When Ga₃LiNa₂S₃Se₃ (space group P31m) (P31m atomic arrangement with 33% mixed pairs) is calculated with SevenNet-l3i5 (machine-learned potential), the ΔH_f is -0.77 eV atom⁻¹.
We ran r²SCAN+rVV10 on AgCo₉ (space group Amm2) (remark: doubtful: it includes the strain energy of another functional's geometry) and found that its ΔH_f is 0.14 eV atom⁻¹.
When Ni₂PtFe (space group P3m1) is calculated with PBE, the ΔH_f is -0.01 eV atom⁻¹.
We ran AM05 on Zr10AlCd6Sn (space group P-31m) (remark: doubtful: it includes the strain energy of another functional's geometry) and found that its ΔH_f is -0.13 eV atom⁻¹.